According to RPBE, Al3ScN4 in Pm-3m, cubic has a B_0 of 218 GPa.
According to SevenNet-0 (machine-learned potential), Nb2Ta3HfN6 in Cm, monoclinic has a B_0 of 307 GPa.
According to PET-OMat-S (machine-learned potential), SnSi5C6 in P3m1, trigonal has a B_0 of 184 GPa.
At the MACE-MPA-0 (machine-learned potential) level, NiPdGe2 in Pmn21, orthorhombic shows a B_0 of 119 GPa.